DFT results

[r²SCAN] asymmetric 50.1° grain boundary (2 -3 0)/(-2 8 -7) (Σ39) in CsCl-type RuAl: Vxs/A = 0.36 Å, shortest Al-Al contact = 2.52 Å, d_min(Al-Ru) = 2.34 Å, shortest Ru-Ru contact = 2.42 Å
[scalar-relativistic r²SCAN] isolated neutral He–Hg atom pair, energetically lowest electronic state obtained: HOMO eigenvalue at an interatomic distance of 1.4 Å = -5.08 eV, HOMO eigenvalue at an interatomic distance of 1.5 Å = -5.40 eV, HOMO eigenvalue at an interatomic distance of 1.6 Å = -5.68 eV, HOMO eigenvalue at an interatomic distance of 1.8 Å = -6.13 eV, HOMO eigenvalue at an interatomic distance of 2 Å = -6.43 eV, HOMO eigenvalue at an interatomic distance of 2.2 Å = -6.64 eV
[PBE0-D3(BJ)] gaseous WOF4(py), py: pyridine: electric dipole moment = 6.88 D, ε_HOMO = -8.63 eV, calculated E_gap (HOMO-LUMO) = 5.75 eV, ZPE correction to the electronic energy = 274.0 kJ mol⁻¹, standard absolute molar entropy, 298 K = 456 J/(mol K), harmonic ν̃ of the most intense IR band = 663 cm^-1
[r²SCAN] non-crystalline InGaZnO4 formed by cooling at 270 kelvin per picosecond, In atom (neighbours O at 2.04, 2.08, 2.15, 2.19 and 2.28 Å; nearest metal Ga at 2.93 Å; 3.85 Å from the defect) at interstitial H (charge 0; as H on metal; nearest metals Zn at 1.8 Å, Ga at 2.3 Å, Zn at 2.4 Å, Ga at 2.5 Å and Ga at 3.3 Å) (remark: a learned potential made the glass; the structure isn't a minimum in HSE06; this method's Ga and In couplings were 30 to 70% too small in two measured radicals; the isotropic part lacks core polarization; this form is never the stable one in HSE06): isotropic hyperfine parameter a for In-115 = 29.3 MHz, ¹¹⁵In hyperfine coupling tensor principal component (smallest in magnitude) = 28.2 MHz, A_mid(¹¹⁵In) (hyperfine principal value of intermediate magnitude) = 28.7 MHz, strongest principal hyperfine coupling to the indium-115 nucleus = 31.2 MHz
[PBEsol + Boltzmann transport with a constant relaxation time] La2AuP2O (C2/m, No. 12), r2SCAN-optimized geometry with lattice parameters b < c < a (remark: the same calculation in r2SCAN missed its lab check on Hall coefficients for a constant mean free path; its Fermi surface is small, so slight doping could change this greatly; it has a gap, or nearly one, in some functional, so may be no metal; a component's sign depends on the scattering that is assumed; so anisotropic that a polycrystal's value can lie far from the mean): orientation-averaged normal Hall coefficient at 295 K (low field, negative for n-type conduction) = -47.7 ×10⁻¹⁰ m³/C
[r²SCAN+rVV10] SiO2(101) surface in the α-cristobalite phase with a silanol number of 4.9 OH/nm² (single silanols), etch step (*O)2(*S)SiF + HF(g) + H2O(g) → (*O)2SiF2 + *SH + H2O(g) (HF breaking the Si-S back bond, with H2O as the proton's relay; S in place of one of the site's O neighbours), cell area 1.63 nm²: vacuum-referenced energy of the slab's highest occupied state after reaction and desorption of any volatile product = -7.21 eV, bottom of the slab's unoccupied states relative to vacuum at the end of the step, with any evolved gas removed = -1.54 eV, outward dipole difference per cell, μ_final − μ_initial, between the surfaces after and before the step, with any gaseous product desorbed = 0.12 e Å
[r²SCAN with a full core hole] amorphous InGaZnO_x (In/Ga/Zn molar ratio 5/1/6), O atom (neighbours In at 2.09 Å (which has 4 O), In at 2.15 Å (5 O), In at 2.21 Å (5 O), In at 2.44 Å (6 O); 1.77 Å from the defect) at an O vacancy (charge +2; the missing O was bonded to 4 In; nearest metals In at 1.7 Å, In at 2.1 Å, In at 2.3 Å, In at 2.5 Å and Zn at 3.2 Å), spectral broadening 1 eV, measured ZnO peak used as the energy calibration standard (remark: not checked against measurements; a learned potential made the glass; includes a lasting rearrangement of the glass): O K-edge absorption cross section at the 1st of 5 peaks = 1.21 Mb, O K-edge XANES peak height (absolute cross section, 2nd of 5 peaks) = 0.53 Mb, O K-edge NEXAFS cross section at the 3rd of 5 maxima = 0.58 Mb, photoabsorption cross-section σ at O K-edge peak 4 of 5 = 0.53 Mb, photoabsorption cross-section σ at O K-edge peak 5 of 5 = 0.47 Mb
[PBE0-D3(BJ)] gas-phase reaction GeMe3Et → GeHMe3 + C2H4: magnitude of the imaginary frequency at the transition state = 934 cm^-1, d(C-H) of the breaking bond in the transition state = 1.644 Å, d(Ge-C) of the breaking bond in the transition state = 2.440 Å, Ge-H distance of the forming bond at the TS = 1.756 Å
[r²SCAN+rVV10] hydrogenated amorphous silicon nitride (SiN:H) with 20% H (modelled as Si44N62H26), one NH3 molecule, at one cell's bottleneck, in a ring of 6 Si and 6 N atoms, centred 2.03 Å from the nearest atom of the undisturbed glass, closest contact H to N 1.49 Å, at the transition state (remark: the glass is a bond-switching model; for the intact gas, which may also react with the glass; a lower path may be missing): 7th highest harmonic frequency of the guest (host atoms fixed) = 820 cm^-1, 8th highest harmonic frequency of the guest (host atoms fixed) = 730 cm^-1, 9th highest harmonic frequency of the guest (host atoms fixed) = 650 cm^-1, 10th highest harmonic frequency of the guest (host atoms fixed) = 500 cm^-1, 11th highest harmonic frequency of the guest (host atoms fixed) = 370 cm^-1
[rev-vdW-DF2] the reaction acac* + HI* → Hacac* + I* on Co(0001), Hacac: acetylacetone (enol), acac: acetylacetonate (remark: this method missed its lab check; no saddle, as the path falls straight to the products): activation energy along the proposed path, from separately adsorbed reactants = 0.09 eV
[ωB97M-V//r²SCAN+rVV10] EtOH adsorbed on bare β-Ga2O3(010), molecular adsorption, coverage 0.73 nm⁻² (remark: the surface is metastable, as it has a lower form): energy of adsorption, negative when adsorption is favorable = -1.96 eV
[HSE06] beta-Si3N4, P-O pair (P_{Si}–O_{i}), lowest formation energy configuration for each q (remark: the supercell may bias an open shell's anisotropy; a charge isn't stable at this strain; not checked against measurements): thermodynamic transition level ε(0/-1) relative to the valence band maximum under -2% biaxial strain in the (001) plane = 1.500 eV